DFT-HSE06 predicts that Rb₂AmTe₃O₁₂ (space group R-3m, rhombohedral) has a calculated energy gap of 3.2 eV. DFT-HSE06 predicts that La₂PtN₂ (space group I4/mmm, tetragonal) has a calculated energy gap of 0.2 eV. DFT-HSE06 gives Li₆ZnF₈ (space group Fm-3m, cubic) a calculated energy gap of 8.7 eV. DFT-HSE06 gives Cu₂MgSnSe₄ (space group P-42m, tetragonal) a calculated energy gap of 0.5 eV. DFT-HSE06 predicts that K₂CuIBr₆ (space group I4/mmm, tetragonal) has a calculated energy gap of 0.6 eV. DFT-HSE06 gives V3Si2O5(OH)4 (space group P31m) a calculated energy gap of 1.8 eV. DFT-r2SCAN gives Ca₃Ce₂ThN₆ (space group C2/m, monoclinic) a calculated energy gap of 1.5 eV. DFT-HSE06 gives LaNi₂Au₃ (space group Imm2, orthorhombic) a calculated energy gap of 0.0 eV. DFT-HSE06 gives Rb2Ba3Br8 (space group C2/m) a calculated energy gap of 5.7 eV. DFT-HSE06 predicts that SmNiAs (space group P-6m2, hexagonal) (remark: 4f levels left out) has a calculated energy gap of 0.0 eV. DFT-r2SCAN predicts that Sc₅Se₅S₂ (space group C2/m, monoclinic) has a calculated energy gap of 0.0 eV. r²SCAN+rVV10 gives Lu₆CoBr₁₀ (space group P-1, triclinic) a calculated energy gap of 0.2 eV. DFT-HSE06 gives CsAgO (space group I4/mmm) a calculated energy gap of 2.7 eV. DFT-HSE06 gives Rb3TlW2S8 (space group P-3m1) a calculated energy gap of 2.4 eV. DFT-HSE06 gives K4PbO4 (space group P-1) a calculated energy gap of 3.2 eV. DFT-HSE06 predicts that α-LiAlO₂ has a calculated energy gap of 8.4 eV.